First-principles data

When Ga₂Al₂N₃P (space group Cm) is calculated with PET-OMat-S (machine-learned potential), the formation energy is -0.64 eV/atom.
We ran r2SCAN+rVV10 on Ca₂Ir₂Al intermetallic (space group Immm) (remark: doubtful: it includes the strain energy of another functional's geometry) and found that its formation energy is -0.67 eV/atom.
When Na₃NbS₂Se₂ (space group Cmm2) is calculated with PET-OMat-S (machine-learned potential), the lowest optical phonon at the zone centre (negative if imaginary) is 39.88 cm⁻¹.
We ran RPA@r2SCAN on B4N2PAs (space group Cm) and found that its formation energy is -0.09 eV/atom.
We ran WC on AgRhGeS₄ (space group Imma) and found that its formation energy is -0.46 eV/atom.
We ran HSE06+D3 on CH₃Br (space group Cmc2₁) (remark: without LO-TO splitting) and found that its highest zone-center phonon is 3206 cm-1.
When V2Mo5 (space group C2/m) is calculated with DFT (PBEsol), the volume is 14.6 Å³/atom.
We ran r2SCAN+rVV10 on the strontium zirconium platinum antimonide Sr₂ZrPt₃Sb₄ (space group P-4m2) and found that its density of states within about 0.2 eV of the Fermi level is 0.425 states/eV per atom.
When Re₃Pd₅ intermetallic (space group Cmmm) is calculated with DFT (PBEsol), the volume is 14.4 Å³/atom.
We ran AM05 on ZrCo2Sb2 (space group P-3m1) (at 3 GPa) and found that its theoretical band gap is 0.00 eV.
We ran rVV10 on C₄Cl₆ (space group C2/m) (at 6 GPa) (remark: doubtful: two programs disagree under rVV10) and found that its electron effective mass is 1.63 m_e.
When Ni₈SbP₂ (space group C2/m) is calculated with hybrid DFT (HSE06), the density of states within about 0.4 eV of the Fermi level is 0.318 states/eV per atom.
We ran DFT (PBEsol) on Ag₂GeSiTe₄ (space group Fmm2) (+1% uniaxial strain along [001]) and found that its volume is 29.7 Å³/atom.
We ran DFT (r2SCAN) on ZnSbAs (space group P3m1) and found that its density of states within about 0.2 eV of the Fermi level is 0.364 states/eV per atom and its mean Fermi velocity is 9.418 10⁵ m/s.
When the indium gallium scandium nitride In₅Ga₂ScN₈ (space group P3m1) is calculated with DFT (r2SCAN), the volume is 14.4 Å³/atom.
When HfTi₂SiC₄ (space group P3m1) is calculated with DFT (r2SCAN), the volume is 13.0 Å³/atom.